Computed values

Crystal; Symmetry; System; Functional; Remark; Result
Ga2AlAs2Sb; P3m1; (11-20) surface, 6.3 Å film; optB88-vdW; -; ionization potential 5.05 eV
ZrMoN2; P-6m2, no. 187; (11-20)-oriented surface, 9.0 Å slab; rev-vdW-DF2; -; calculated band gap 0.00 eV
ZnIn2S4 (zinc indium sulfide); -; sheet, in-plane strain ε_xx = ε_yy = +1.2%; PBE+D3(BJ); -; "lattice constant a 3.962 Å; height between the outermost atoms 9.254 Å"
sudburyite (PdSb); P63/mmc; (11-20) surface, 4.1 Å film; optB88-vdW; -; density of states within about 0.2 eV of the Fermi level 0.611 states/eV per atom
α-cristobalite silica; P4_12_12, no. 92; Sb_Si, 1 in every 8 substituted; PBEsol; -; "net spin moment of the cell 1 μB; largest spin moment on one atom 0.212 μB"
CuZnSe2; R3m, no. 160; (11-20)-oriented surface, 5.8 Å slab; PBEsol; -; work function 5.66 eV
InGaAlP3; Cm, no. 8; -; r2SCAN; -; formation energy -0.54 eV/atom
Lu2AlGaO6; R3; -; PBE; -; static dielectric constant 16.2
ScAlN2; P3m1; (11-20) surface, 10.0 Å film; HSE06; -; calculated smallest direct gap 3.251 eV
CoAu3; Pm-3m, no. 221; -; EAM (force field); not the ground state; elastic Debye temperature 210.8 K
reidite (zirconium silicate); I4_1/a, no. 88; (001)-oriented surface, 13.3 Å slab; PBE; -; ionization potential 7.39 eV
NiAl; -; (110) film, about 14 Å thick; vdW-DF-C09; -; work function 4.68 eV